Within DFT (PBEsol), Ca4La4IrRu in I4/mmm (-1% biaxial strain in the (001) plane) is found to have a N(E) within ~0.2 eV of E_F of 0.908 states/eV per atom, an elastic strain energy of 2.041 meV/atom and a half-trace of the in-plane stress tensor (compression negative) of -0.923 GPa.
NbFePt₂ in P4/mmm, tetragonal (lattice parameters set to NbZnPt₂ values) was studied in MS-B86bl, where its N(E) within ~0.2 eV of E_F equals 0.697 states/eV per atom, its avg. Fermi velocity v_F equals 2.743 10⁵ m/s, its degree of spin polarisation around E_F equals -0.96 % and its highest spin moment of any atom equals 2.238 μB.
Within optB86b-vdW, Zr4RhCu in Cmmm (on the lattice of Ti4RhCu) is found to have a N(E) within ~0.2 eV of E_F of 0.442 states/eV per atom.
Within DFT-LDA, CaO₄ in P2/m, monoclinic is found to have a N(E) within ~0.2 eV of E_F of 0.789 states/eV per atom.
1T-ZrTe₂ (uniaxial strain ∥ [112̄0]: +1%) was studied in HSE06+D3(BJ), where its N(E) within ~0.2 eV of E_F equals 0.207 states/eV per atom, its avg. Fermi velocity v_F equals 5.185 10⁵ m/s, its elastic strain energy equals 0.571 meV/atom and its uniaxial stress (+ tensile, − compressive) equals 0.781 GPa.
Within r2SCAN-L, Sc₃InO in Pm3̄m, cubic is found to have a N(E) within ~0.2 eV of E_F of 0.696 states/eV per atom.
Within r2SCAN+rVV10+SOC, Sn₉C in R3m, rhombohedral is found to have a N(E) within ~0.2 eV of E_F of 0.194 states/eV per atom.
Within DFT-LDA, AuAl in P213 is found to have a N(E) within ~0.2 eV of E_F of 0.185 states/eV per atom.
Within HSE06 hybrid DFT, TiNiAg in I4mm, tetragonal is found to have a N(E) within ~0.2 eV of E_F of 0.270 states/eV per atom, an avg. Fermi velocity v_F of 5.662 10⁵ m/s, a polycrystalline shear modulus in the Voigt-Reuss-Hill approximation of 60.82 GPa, a Hill Young's modulus E_H of 160.2 GPa, an elastic constant C11 of 206.1 GPa and an elastic constant C12 of 153.5 GPa.
CdSn₂Se₂Te in P3m1, trigonal ((0001) in-plane biaxial strain of +1.5%) was studied in rev-vdW-DF2, where its N(E) within ~0.2 eV of E_F equals 0.035 states/eV per atom.
V3Mo3Au2 in R32 (on the lattice of V3Mo3Ni2) was studied in optB88-vdW, where its N(E) within ~0.2 eV of E_F equals 1.246 states/eV per atom.
Within DFT-LDA, ScZrNi₂ in P4/mmm, tetragonal (lattice parameters set to ScZrRu₂ values) is found to have a N(E) within ~0.2 eV of E_F of 0.980 states/eV per atom and an avg. Fermi velocity v_F of 3.777 10⁵ m/s.